Simulation summary

formula  symmetry  experimental value  theory  energy of formation [eV per atom]
Be4MgN4Zn  P2/m, #10  -  DFT-r2SCAN  -0.98
C3Mn5V  P2/m, #10  -  DFT-r2SCAN  -0.12
D022 Al3Ti  -  formation enthalpy -34 kcal/mol  DFT-r2SCAN  -0.43
sederholmite (NiSe)  -  NiSe (phase not stated): formation enthalpy -14.7 kcal/mol, or -0.319 eV/atom (precipitated)  r²SCAN+rVV10  -0.36
In3N5W  P63/mmc, #194  -  DFT-r2SCAN  0.06
Mn3Nb2V  R-3m, #166  -  DFT-r2SCAN  -0.07
Se2Te3Zn5  C2, #5  -  r²SCAN+rVV10  -0.64
AsFeTe  P21212, #18  -  DFT-r2SCAN  -0.07